Computed values

Task: estimate the LAK result for SnSi5 (Imm2) (remark: doubtful: it includes the strain energy of another functional's geometry).
Answer: formation energy 0.1 eV/atom

Q: What does BLYP give for the (010) surface of NaNO2 (Imm2) (10.8 Å film)?
A: The ionization energy is 5.9 eV.

Task: estimate the r2SCAN result for Au5CuSn6 (10-10) (P-3m1) (11.2 Å film) (remark: doubtful: it includes the strain energy of another functional's geometry).
Answer: surface energy 0.7 J/m2

Q: What does PBE+D3(BJ) give for Bi3Te2Se (P3m1)?
A: The lattice constant a is 4.349 Å and the lattice constant c is 23.35 Å.

Q: What does PET-OMAD-S (machine-learned potential) give for MnP-type platinum monogermanide (001) (12.2 Å film)?
A: The surface energy is 1.3 J/m2.

Q: What does r2SCAN give for the (110) surface of zinc-blende SiGe (F-43m) (3.9 Å film, hydrogen-capped)?
A: The surface energy relative to the bulk and H2 molecules is 0.216 J/m².

Task: estimate the MACE-MPA-0 (machine-learned potential) result for the (10-10) surface of LaPd2Zn (P63/mmc) (7.6 Å film).
Answer: surface energy 1.2 J/m2

Q: What does BLYP give for RuNbO4 (Cmmm)?
A: The net magnetic moment is 0.0 μB/atom.